First-principles data

transition-state theory on HSE06-D3(BJ)//r2SCAN+rVV10 (no better than guessing on published processes) gives the initial uptake of Si2H6 with no inhibitor on bare buckled-dimer Si(100)-p(2×2) vs a-HfO2 (6.7 OH/nm²) (partial pressure of the precursor: 10 Pa) (remark: r2SCAN+rVV10 missed its lab check on sticking probabilities; first steps on ideal surfaces, not a film's selectivity; one patch of a glass that a learned potential made; the limits are for a further step that takes 1 s or no time; this approach missed its lab check on selectivity) a lower bound for the base-10 logarithm of the ratio of uptake rates on clean, unterminated Si versus HfO2 at 500 °C of 2.4, a lower bound for the base-10 logarithm of the ratio of uptake rates on clean, unterminated Si versus HfO2 at 600 °C of 1.5, a high end of the range of log10(rate of uptake on adsorbate-free Si / rate on HfO2) at 500 °C of 3.8 and a high end of the range of log10(rate of uptake on adsorbate-free Si / rate on HfO2) at 600 °C of 3.4.